Simulation summary

free-standing ZrO₂ slab (parent phase: monoclinic P21/c, orientation: (-111), cation layers: 6), 1 substitutional Be (Zr site, second cation layer) and 1 V_O per 44 Å² supercell, clean slab by r²SCAN on r²SCAN+rVV10 geometries (remark: the same calculation in r2SCAN+rVV10 missed its lab check; includes a lasting rearrangement of the host; includes a move of the O vacancy to the surface) → ΔE_seg(Be) relative to the middle of the film, < 0 if favorable -0.631 eV per Be
unsupported 6-cation-layer Hf₀.₅Zr₀.₅O₂ (101) slab cleaved from the tetragonal P42/nmc phase, hkl in the 3.6 × 3.6 × 5.2 Å setting, alternating-plane Hf/Zr ordering, unpassivated, 1 Be-substituted Hf sites and 1 O vacancy per 45 Å² cell, dopants in the first cation layer from the surface by LDA on r²SCAN+rVV10 geometries (remark: the same calculation in r2SCAN+rVV10 missed its lab check; the doped film is only metastable; the doped film is only metastable with the dopants in the middle; includes a rearrangement of a face with the dopants in the middle) → ΔE_seg(Be) relative to the middle of the film, < 0 if favorable -1.536 eV per Be